First-principles data

| crystal | space group | case | method | result | lab value |
|---|---|---|---|---|---|
| La2YLuO6 | P3m1, no. 156 | (0001) in-plane biaxial strain of -2% | B3LYP | theoretical E_g^dir 5.559 eV | - |
| ordered In0.5Ga1.5O3 | R3, no. 146 | -0.75% uniaxial deformation along [0001] | HSE06@PBE | theoretical band gap 3.80 eV | In0.5Ga1.5O3 (alloy): band gap = 4.55 eV (film) |